DFT results

Formula, Case, Method, Remark, Result
amorphous In-Ga oxide (In:Ga = 2:1), "Ga atom (bonded to 5 O; 1.85 Å from the defect) at an O vacancy (charge 0; the missing O was bonded to 2 In and 2 Ga; nearest metals In at 1.8 Å, Ga at 1.8 Å, In at 2.1 Å, Ga at 2.3 Å and Ga at 3.7 Å)", HSE06 on r2SCAN geometries, such values missed their lab check; a learned potential made the glass, C_Q(⁷¹Ga) 13.5 MHz
Si diffusion along the Σ5 (001) twist grain boundary in fcc Rh, -, RPBE, the same calculation in r2SCAN missed its lab check, "activation energy Q for diffusion parallel to [310], incl. any defect formation 1.58 eV; activation energy Q for diffusion parallel to [-130], incl. any defect formation 1.57 eV; change in diffusion activation energy from bulk to boundary (direction of lowest activation energy) -1.04 eV; effective boundary activation energy with segregation, Qgb + E_seg, minus the bulk activation energy (lowest-Q direction) -1.59 eV"
reaction Ti(CH3CH(CH3)O)3* → TiO(CH3CH(CH3)O)2* + CH3CHCH3* on N/Ti-terminated TiN(100), -, rev-vdW-DF2, this method missed its lab check, activation energy from the adsorbed reactant 0.90 eV
4H-SiC (space group P6₃mc) in which V replaces 6.25% of the Si atoms (3.0×10²¹ cm⁻³), "periodic array of neutral dopants, site beside 4 C (quasi-cubic), at the undoped r2SCAN lattice, no spin-orbit coupling", HSE06 on r2SCAN geometries, not checked against measurements, atom-projected weight of V at the conduction band edge EC 18 %; CB edge exchange splitting (minority spin minus majority spin) 0.012 eV
a single Zn adatom at a close-packed step of Mo(110), -, transition-state theory on r2SCAN+rVV10, this method missed its lab check on barriers; the slab's magnetism may be an artefact, rate constant k(25 °C) per path for terrace hops 6e+07 s⁻¹; rate constant k(100 °C) per path for terrace hops 4.8e+08 s⁻¹; rate constant k(250 °C) per path for terrace hops 5.1e+09 s⁻¹; rate constant k(400 °C) per path for terrace hops 1.9e+10 s⁻¹
hafnon (HfSiO4), "(Y_Hf–F_O) defect complex, in its lowest form at each charge", HSEsol, not checked against measurements, "relaxation volume for q = +1, EF at the VBM 9.3 Å3; defect relaxation volume in charge state +1 at EF = E_CBM 12.9 Å3"
aqueous cleavage of the Si-As bond of SiH2(OH)-AsH2 (a cluster model of arsenic-doped silicon) by OH⁻ with N(CH3)4⁺, "3 further explicit waters, etchant at 1 mol/L, its parts already together, associative path", r2SCAN-D4/SMD//B3LYP-D4, this method missed its lab check, "activation free energy at 25 °C (largest rise from the reactants or any earlier minimum) 55.7 kJ mol⁻¹; log₁₀(k_TST/s⁻¹) per bond (25 °C, [preassociated etchant] = 1 M) 3.0"
the gas-phase ligand exchange Nb(CH3)2F3 + Al(CH3)3 → Nb(CH3)3F2 + Al(CH3)2F, -, r2SCAN-D4//ωB97X-D3(BJ), not checked against measurements, ΔHr(T = 298 K) -20.6 kJ mol⁻¹
alpha-quartz SiO2, "(O_i–Zr_Si) defect complex, net spin 0 μB at charge 0 and 1 μB at charge -1", DFT (r2SCAN), a lower electronic state was found; from an extrapolated curve; such values missed their lab check, "reorganisation energy λ for q = -1, starting at the q = 0 equilibrium geometry 4.52 eV; Huang-Rhys parameter for charge state -1, from the relaxed geometry of charge state 0 92"
amorphous TeO2, "reaction Te-O + HF → Te-F + H-O of one molecule with one Te-O bond, at one 1.89 Å bond picked for a low transition state, with the attacked Te bonded to 4 O, and the leaving O to 2 Te at an angle of 107° to the bond", r2SCAN+rVV10, "barely checked against measurements; a learned potential made the glass; probably about 0.2 eV too low, to judge by coupled cluster on molecules; the highest of 3 saddles", TS energy (relative to the isolated molecule and bare glass) -0.26 eV; activation energy relative to the molecule's lowest-energy state next to the bond 0.55 eV
Zr2Al2O7 in non-crystalline form, "reaction Zr-O + NH3 → Zr-NH2 + H-O of one molecule with one Zr-O bond, mean over 3 typical bonds", r2SCAN+rVV10, this method missed its lab check on reaction energies; a learned potential made the glass; the search is unsure in glasses with a metal; at some sites the attacked bond doesn't fully break; at some sites it includes a lasting rearrangement of the glass, "ΔE_rxn (vs. free molecule + empty glass, negative = favourable) 2.36 eV"
the aqueous cleavage of the Si-N bond of Si(NH2)3-NH2 (a cluster model of silicon nitride) by OH⁻, "4 further explicit waters, etchant at 1 mol/L, associative path", LC-ωPBE-D3(BJ)/SMD//B3LYP-D4, "this method missed its lab check; in ωB97M-V/SMD it lies below a neighboring minimum, so is no barrier from that side", "relative free energy of the second transition structure (H transfer) at 25 °C, with the sum of the isolated reactants set to zero 37.7 kJ mol⁻¹"